Computed values

- an adlayer of CH3O on Al-terminated D023-ZrAl3(110), 1.47 nm² cell: rev-vdW-DF2 (remark: not checked against measurements; the surface itself rearranges) mean energy of formation per adspecies at a surface density of 8.2 nm⁻², relative to CH4(g), H2O(g) and H2(g) -0.30 eV, mean energy of formation per adspecies at a surface density of 10.9 nm⁻², relative to CH4(g), H2O(g) and H2(g) -0.17 eV